Computed values

Calculations on an O atom (bonded to 1 Ga and 2 Zn at 1.81 to 1.93 Å) in amorphous In-Ga-Zn-O (In:Ga:Zn = 5:1:3) (no defects, quench #2) with HSE06 on r2SCAN geometries (remark: such values missed their lab check; a learned potential made the glass) yield a C_Q(¹⁷O) of 3.41 MHz.

With rev-vdW-DF2, we obtain for the band of the rock of CH3 bonded to C (mixed with the rock of CH3 bonded to N; the 2nd highest in wavenumber of 4 such; 4 modes per cell) at the reacting site after the step O-H* + Hf(NEtMe)4 → O-Hf(NEtMe)3* + HNEtMe on amorphous SiO₂ slab bearing 4.1 OH per square nanometer of surface (lateral cell size 1.5 nm²) (remark: not checked against measurements; one small patch, and a learned potential made the glass; the product may have lower forms) an IR intensity per cell with the field normal to the surface of 15 km/mol.

Calculations on the reaction H(g) + CH3* → CH2* + H2(g) (abstraction by a radical) at a surface Si atom on 4H-SiC (11-20) surface with the remaining sites H-covered (neighbouring C site occupied by H, cell area 1.07 nm²) with r2SCAN+rVV10 (remark: not checked against measurements) yield an adsorption energy before reaction, E(adsorbed) − E(separated) of -0.03 eV and a ΔE_rxn from the separated reactants to the separated products of -0.28 eV.

With r2SCAN, we obtain for an O atom (bonded to 2 In and 1 Zn; 3.76 Å from the defect) at an O vacancy holding one H (charge -1; as H on metal; the missing O was bonded to 2 In and 2 Zn; nearest metals Zn at 1.5 Å, Zn at 2.1 Å, In at 2.5 Å, In at 2.5 Å and In at 2.9 Å) in amorphous In-Ga-Zn oxide (In:Ga:Zn = 2:1:1) (remark: not checked against measurements; a learned potential made the glass; it may ionize in a larger cell; metals trap two of the electrons, and in HSE06 such forms are almost never as stable as charge +1; includes a lasting rearrangement of the glass; without the cell's charged background, about 0.2 eV higher per unit of positive charge; with the core hole its sign may differ) an O 1s binding energy shift in the initial-state approximation, relative to the O mean in the pristine film of -0.39 eV and a change in the atom's initial-state O 1s binding energy on introducing the defect of 0.08 eV.